DFT results

With r²SCAN, we obtain for Ti4LiSi4 [Immm] a formation enthalpy of -0.54 eV per atom. With r2SCAN+rVV10, we obtain for Rh3LuB2 [P6/mmm] (spin-unpolarized) a formation enthalpy of -0.76 eV per atom. Calculations on CsCl-type LiAu [Pm-3m] with vdW-DF-cx yield a formation enthalpy of -0.49 eV per atom. With r²SCAN, we obtain for HgAgPtPd [I4/mmm] a formation enthalpy of -0.10 eV per atom. Calculations on AlAu [Pnma] with r2SCAN+rVV10 yield a formation enthalpy of -0.39 eV per atom. Experimentally, AlAu (phase not stated) has a formation enthalpy of -18.5 kcal/mol, or -0.401 eV/atom (298 K). Calculations on rock-salt LaO [Fm-3m] with r2SCAN+rVV10 yield a formation enthalpy of -3.13 eV per atom. Calculations on Sn2SrAs2 [R-3m] with GGA-PBE yield a formation enthalpy of -0.55 eV per atom. With r²SCAN, we obtain for ReWTa2 [Fm-3m] a formation enthalpy of -0.32 eV per atom. With r²SCAN, we obtain for Pd5Tl2Se4S2 [C2/m] a formation enthalpy of -0.39 eV per atom. Calculations on Cs3AgO [P63/mmc] with HSE yield a formation enthalpy of -0.57 eV per atom. Calculations on KHfF5 [Pnma] with r²SCAN yield a formation enthalpy of -3.85 eV per atom. With GGA-PBEsol, we obtain for Al2Nb3ZrC2 [P3m1] a formation enthalpy of -0.61 eV per atom. Calculations on hexagonal NiSrO3 [P6_3/mmc] with r2SCAN+U yield a formation enthalpy of -1.85 eV per atom. With r²SCAN, we obtain for LiCl [Pnma] a formation enthalpy of -2.06 eV per atom. In the lab, LiCl (cubic, Fm-3m) shows a formation enthalpy of -408.8 kJ/mol (298 K). Calculations on Re2Bi4O13 [P1] with r2SCAN+rVV10 yield a formation enthalpy of -1.51 eV per atom. With r2SCAN+rVV10, we obtain for LuI2Br [P-1] a formation enthalpy of -1.71 eV per atom.